Simulation summary

With DD-r²SCAN, we obtain for a Rh interstitial (Rh_i) in α-aluminium oxide (spin magnetic moments of 0 and 1 μB in charge states +3 and +2, respectively, metastable in charge state +3) a (+3/+2) charge transition level above the VBM of 4.14 eV and a (+3/+2) charge transition level below the CBM of 6.01 eV.

With G₀W₀@r²SCAN + r²SCAN relaxation energies, we obtain for Be-site Ga (GaBe) in wurtzite beryllia (remark: an unsure finite-size correction; the host's gap may be too narrow; not converged with the cell's size; not checked against measurements) a (-1/-3) charge transition level above the VBM of 9.71 eV.

Calculations on interstitial Zn in β-Si3N4 (space group P63/m) with G₀W₀@r²SCAN + r²SCAN relaxation energies (remark: a lower state may be missing; the host's gap may be too narrow; not converged with the cell's size; not checked against measurements) yield a (+2/+1) charge transition level above the VBM of 2.77 eV, a (+1/0) charge transition level above the VBM of 3.30 eV and a (0/-2) charge transition level above the VBM of 5.62 eV.

With DD-r²SCAN, we obtain for Hf-site W (WHf) in baddeleyite-type hafnium dioxide (spin magnetic moments of 2 and 1 μB in charge states -2 and -3, respectively, metastable in charge state -2) (remark: one charge is never the lowest (negative U); the same atoms are lower as another defect) a (-2/-3) charge transition level above the VBM of 5.83 eV and a (-2/-3) charge transition level below the CBM of 0.75 eV.

With HSE06, we obtain for an Ar interstitial (Ar_i) in cubic diamond (carbon) (remark: the carriers may be the host's own; a lower state may be missing; the host's gap may be too narrow; this method missed its lab check) a (+2/+1) charge transition level above the VBM of 0.89 eV, a (+2/+1) charge transition level below the CBM of 4.41 eV, a (+1/0) charge transition level above the VBM of 1.36 eV and a (+1/0) charge transition level below the CBM of 3.94 eV.

With r²SCAN with HSE06 band edges, we obtain for Zn-site As (AsZn) in zinc(II) oxide (remark: an unsure finite-size correction; the host's gap may be too narrow) a (+3/+1) charge transition level above the VBM of 1.56 eV and a (+3/+1) charge transition level below the CBM of 0.99 eV.

With HSE06, we obtain for N on O's site in ZrO2 (space group P42/nmc) (remark: the host's gap may be too narrow; not checked against measurements) a (+2/+1) charge transition level above the VBM of 2.30 eV, a (+2/+1) charge transition level below the CBM of 3.44 eV, a (+1/-1) charge transition level above the VBM of 2.47 eV and a (+1/-1) charge transition level below the CBM of 3.27 eV.

With r²SCAN with HSE06 band edges, we obtain for Y-site Sb (SbY) in rhombohedral yttrium oxide fluoride (space group R-3m, #166) (remark: the host's gap may be too narrow) a (+2/0) charge transition level above the VBM of 2.40 eV and a (+2/0) charge transition level below the CBM of 4.24 eV.

Calculations on a Co interstitial (Co_i) in 4H-carborundum (global-minimum configuration found for each charge state) with r2SCAN (remark: not checked against measurements) yield a (+1/-1) charge transition level above the VBM of 1.28 eV, a pressure coefficient of ε(+1/-1) − E_V of 0 meV/GPa and a pressure coefficient of the (+1/-1) transition level relative to the conduction band, as depth below the CBM of 2 meV/GPa.

Calculations on Se adatom on a freestanding 2H-WSe2 monolayer with rev-vdW-DF2 (remark: such values missed their lab check) yield a (0/-1) charge transition level above the VBM of 1.77 eV, a (0/-1) charge transition level below the CBM of -0.17 eV and a CTL (0/-1) w.r.t. vacuum of -3.54 eV.

With r²SCAN+rVV10+SOC, we obtain for interstitial Cu inside the layer in free-standing monolayer InSe (remark: depends on the cell's size; the same atoms are lower as another defect; such values missed their lab check) a (0/-1) charge transition level above the VBM of 1.88 eV, a (0/-1) charge transition level below the CBM of 0.17 eV and a CTL (0/-1) w.r.t. vacuum of -4.36 eV.

Calculations on NH on Te's site in free-standing monolayer 2H-MoTe2 with dielectric-dependent range-separated hybrid r²SCAN (remark: the defect holds the carrier little better than the perfect sheet does; a charge is only barely stable; such values missed their lab check) yield a (0/-1) charge transition level above the VBM of 1.76 eV, a (0/-1) charge transition level below the CBM of 0.14 eV and a CTL (0/-1) w.r.t. vacuum of -3.63 eV.

Calculations on the N vacancy next to Ga-site Ca (VN–CaGa) in gallium(III) nitride (spin-polarized, total moment 0 μB at charge state +2 and 1 μB at charge state +1) with HSE06 yield a (+2/+1) charge transition level above the VBM of 0.90 eV and a (+2/+1) charge transition level below the CBM of 2.32 eV.

Calculations on freestanding 1T-ZrSe2 monolayer with one Zr vacancy with rev-vdW-DF2 (remark: such values missed their lab check) yield a (+2/0) charge transition level above the VBM of -0.40 eV, a (+2/0) charge transition level below the CBM of 0.86 eV, a CTL (+2/0) w.r.t. vacuum of -6.16 eV, a (0/-2) charge transition level above the VBM of 0.47 eV, a (0/-2) charge transition level below the CBM of -0.01 eV and a CTL (0/-2) w.r.t. vacuum of -5.29 eV.

Calculations on substitutional P at one S site next to a vacant S site in the same S plane of freestanding single-layer 2H-MoS2 with r²SCAN+rVV10+SOC (remark: such values missed their lab check) yield a (+1/0) charge transition level above the VBM of -0.27 eV, a (+1/0) charge transition level below the CBM of 2.00 eV, a CTL (+1/0) w.r.t. vacuum of -6.40 eV, a (0/-1) charge transition level above the VBM of 0.63 eV, a (0/-1) charge transition level below the CBM of 1.10 eV and a CTL (0/-1) w.r.t. vacuum of -5.49 eV.

Calculations on the P vacancy (VP) in indium(III) phosphide (spin-polarized, total moment 1 μB at charge state +2 and 0 μB at charge state +1) with r2SCAN (remark: one charge is never the lowest (negative U); one charge would lose its carrier to a band; this method missed its lab check) yield a (+2/+1) charge transition level above the VBM of -0.20 eV and a (+2/+1) charge transition level below the CBM of 1.23 eV.

Calculations on substitutional Sn on the S site in freestanding 1T-SnS2 monolayer with r²SCAN+rVV10 (remark: such values missed their lab check) yield a (0/-1) charge transition level above the VBM of 2.12 eV, a (0/-1) charge transition level below the CBM of -0.17 eV, a CTL (0/-1) w.r.t. vacuum of -4.99 eV, a (-1/-2) charge transition level above the VBM of 2.60 eV, a (-1/-2) charge transition level below the CBM of -0.65 eV and a CTL (-1/-2) w.r.t. vacuum of -4.51 eV.

Calculations on Mo on a lattice site (MoSi) in elemental silicon (spin-polarized, total moment 2 μB at charge state 0 and 1 μB at charge state -1) with r2SCAN (remark: one charge would lose its carrier to a band; this method missed its lab check) yield a (0/-1) charge transition level above the VBM of 0.83 eV and a (0/-1) charge transition level below the CBM of -0.06 eV. Experimentally, Si (Fd-3m) has a defect level above the valence band of 0.3 eV (for Mo, acceptor).

With r²SCAN with HSE06 band edges, we obtain for an O interstitial (O_i) in rutile magnesium difluoride (space group P42/mnm, #136) (remark: a lower state may be missing; a charge may not be stable; an unsure finite-size correction; the carriers may be the host's own; the host's gap may be too narrow) a (+2/+1) charge transition level above the VBM of 0.17 eV and a (+2/+1) charge transition level below the CBM of 9.30 eV.

Calculations on a Pd interstitial (Pd_i) in α-quartz silicon dioxide (space group P3221, #154) with DD-RSH-CAM (remark: a lower state may be missing; less sure for a partly filled d or f shell; the host's gap may be too wide; this method missed its lab check) yield a (+2/+1) charge transition level above the VBM of 3.05 eV, a (+2/+1) charge transition level below the CBM of 7.88 eV, a (+1/0) charge transition level above the VBM of 6.83 eV and a (+1/0) charge transition level below the CBM of 4.10 eV.

Calculations on O_i defect in amorphous In-Ga-Zn oxide, cation ratio In:Ga:Zn = 2:1:3 (at a site where it rests at charge 0 as a peroxide ion, with O bonded to Zn at 1.95 Å, Zn at 2.13 Å, In at 2.24 Å, and O bonded to Zn at 2.02 Å, Ga at 2.16 Å, Zn at 2.47 Å) with r2SCAN (remark: a learned potential made the glass; not checked against measurements, and a related check on crystals missed; one site in one model; includes a lasting rearrangement of the glass) yield a (0/-2) charge transition level above the VBM of 0.66 eV.

With r²SCAN with HSE06 band edges, we obtain for Al-site Cr (CrAl) in CuAu-ordered GaAlAs2 (alloy with an ordered atomic arrangement) (remark: less sure for a partly filled d or f shell; a charge may not be stable; this method missed its lab check) a (-1/-2) charge transition level above the VBM of 1.75 eV and a (-1/-2) charge transition level below the CBM of 0.10 eV.

Calculations on Al-site Y (YAl) in GaAl7N8 (space group Cm, #8) (ordered-alloy cell, site 2a, N coordination number 4, mean interatomic distance to these N atoms 1.90 Å) with DD-RSH-CAM yield a (+1/0) charge transition level above the VBM of 0.71 eV and a (+1/0) charge transition level below the CBM of 5.27 eV.

With DD-r²SCAN, we obtain for a vacancy of O next to interstitial H in HfSiO4 (space group I41/amd) (in its lowest form at each charge) (remark: a doubtful electronic state; not checked against measurements) a (-2/-3) charge transition level above the VBM of 7.46 eV, a pressure coefficient of ε(-2/-3) − E_V of 18 meV/GPa and a pressure coefficient of the (-2/-3) transition level relative to the conduction band, as depth below the CBM of 6 meV/GPa.